{"compound": "Si2CN4", "space_group": "Aea2", "system": "Re on Si's site", "method": "r2SCAN with HSE06 band edges", "remark": "spin-orbit coupling matters here, and is left out; less sure for a partly filled d or f shell; the carriers may be the host's own; a charge may not be stable; the host's gap may be too narrow", "(-2/-1) level relative to the valence band maximum [eV]": 4.38, "(-2/-1) level's depth below the conduction band minimum [eV]": 1.39}
{"compound": "threefold-coordinated (sp²) amorphous BN", "system": "reaction B-N + H2S → B-SH + H-N of one molecule with one B-N bond, at one 1.48 Å bond picked for a low transition state and for a low product, with the attacked B bonded to 3 N, and the leaving N to 3 B at angles of 102° and 143° to the bond, at the transition state", "method": "r2SCAN+rVV10", "remark": "the glass is a bond-switching model; the highest of 2 saddles", "imaginary frequency (rest of the glass fixed) [cm⁻¹]": 43, "separation between the B under attack and the departing N [angstrom]": 1.94, "distance between the attacked B and the S of the molecule [angstrom]": 2.03, "separation of the migrating hydrogen from the molecule-derived sulfur [angstrom]": 1.37, "N(leaving)–H(transferred) distance [angstrom]": 2.89}
{"compound": "Ga2O3 (bulk)", "space_group": "C2/m", "system": "etch reaction 1/2 Ga2O3(s) + 3 HCl(g) + THF(g) → GaCl3(THF)(g) + 1.5 H2O(g)", "method": "RPBE//r2SCAN+rVV10", "remark": "only r2SCAN+rVV10 has a lab check's verdict", "total reaction energy per atom removed [eV]": -1.67}
{"compound": "reaction SiCl4* → SiCl3* + Cl* on Si-terminated C54-TiSi2(111) precovered with 3.3 (Cp) per nm²", "system": "in-plane cell area 1.82 nm²", "method": "harmonic transition-state theory on optB88-vdW//rev-vdW-DF2", "remark": "the same calculation in rev-vdW-DF2 missed its lab check on clean surfaces' barriers; may be too fast, as any rise to the separated fragments isn't counted", "decadic logarithm of the forward rate coefficient in s⁻¹ at 200 °C": 2.6, "decadic logarithm of the forward rate coefficient in s⁻¹ at 300 °C": 4.5, "decadic logarithm of the forward rate coefficient in s⁻¹ at 400 °C": 5.9, "log10 of the reactive sticking coefficient at 300 °C, neglecting site blocking by the layer": -6.8}
{"compound": "wurtzite GaN", "space_group": "P63mc", "system": "Mn on Ga's site next to a vacancy of N, net spin 4 μB at charge +1 and 5 μB at charge 0, in a metastable form at charge +1", "method": "HSE06", "(0/+1) level relative to the valence band maximum [eV]": 0.84, "(0/+1) level's depth below the conduction band minimum [eV]": 2.38}
{"compound": "added Ag atom in a-SiN:H (H content 20 at.%)", "system": "-1 charge state, Fermi level at the middle of the gap, averaged over supercells using the most stable site in each", "method": "r2SCAN+rVV10 on r2SCAN geometries", "remark": "not checked against measurements; the glass is a bond-switching model", "insertion energy relative to bulk Ag [eV]": 1.77, "solution energy relative to a free Ag atom [eV]": -1.40}
{"compound": "gaseous Cu(nacnac)(CNMe)", "system": "name: (N,N'-dimethyl-2,4-pentanediiminato)(methyl isocyanide)copper", "method": "ωB97M-V//ωB97X-D3(BJ)", "remark": "not checked against measurements; the ion is at best metastable; a dipole-bound anion wouldn't show in this basis", "EA_adiab [eV]": -0.16}
{"compound": "amorphous In-Ga-Zn-O (In:Ga:Zn = 2:1:3)", "system": "In atom (bonded to 5 O at 2.05 to 2.28 Å), undefected host, quenched structure no. 4", "method": "LAK on r2SCAN geometries", "remark": "such values missed their lab check, which had only other elements; a learned potential made the glass", "¹¹⁵In nuclear quadrupole coupling constant (C_Q) [MHz]": -240}